* pristine NiSi(010) in the Pnma setting with b as the smallest lattice parameter, Si atom (bonded to 4 I, and to Si of the surface) of intact adsorbed SiI4, surface coverage 0.89 nm⁻²: r2SCAN ΔSCF on r2SCAN+rVV10 geometries (remark: not checked against measurements; the thin slab distorts; the surface is metastable, as it has a lower form; partly dissociated, with a bond stretched by over 18%; at best metastable, as a reacted form is lower) XPS chemical shift of Si 2p3/2 vs. Si bonded to 4 I in SiI$_4$(g) (adsorbate-free surface work function added) -3.30 eV, silicon 2p3/2 chemical shift (initial-state part, relative to silicon bonded to 4 I in SiI$_4$ vapour, after adding the work function of the surface without adsorbates) -0.54 eV, final-state (FS) term of the Si 2p3/2 CLS (ref. Si bound to 4 I in SiI$_4$ gas, adsorbate-free surface WF added) -2.76 eV
* amorphous ternary oxide containing gallium and zinc in a mole ratio of 5 to 1, Ga atom (bonded to 4 O; 3.68 Å from the defect) at an O vacancy holding two H (charge 0; as two H on metals; the missing O was bonded to 3 Ga; nearest metals Ga at 1.9 Å, Ga at 2.1 Å, Ga at 2.6 Å, Ga at 3.0 Å and Ga at 3.4 Å): r2SCAN (remark: such values missed their lab check; a learned potential made the glass) C_Q (e²qQ/h) of ⁷¹Ga -18.1 MHz, η$_Q$ 0.35
* amorphous In-Ga oxide (In:Ga = 1:2), In atom (neighbours O at 2.07, 2.08, 2.11, 2.12 and 2.26 Å; nearest metal Ga at 3.02 Å; 2.19 Å from the defect) at an O vacancy (charge +2; the missing O was bonded to 2 In and 1 Ga; nearest metals Ga at 2.1 Å, In at 2.2 Å, In at 2.4 Å, Ga at 2.9 Å and Ga at 3.4 Å): HSE06 on r2SCAN geometries (remark: such values missed their lab check, which had only other elements; a learned potential made the glass) quadrupole coupling constant C_Q of ¹¹⁵In -237 MHz, η$_Q$ 0.48
* amorphous ternary oxide containing gallium and zinc in a mole ratio of 1 to 1, Zn atom (bonded to 3 O; to 4 O without the defect; 2.49 Å from the defect) at interstitial H (charge -1; as a hydroxyl; nearest metals Zn at 2.3 Å, Zn at 2.5 Å, Zn at 2.6 Å, Zn at 2.6 Å and Ga at 2.8 Å): HSE06 on r2SCAN geometries (remark: such values missed their lab check; a learned potential made the glass; metals trap two of the electrons) ⁶⁷Zn NMR quadrupolar coupling parameter C_Q -25.5 MHz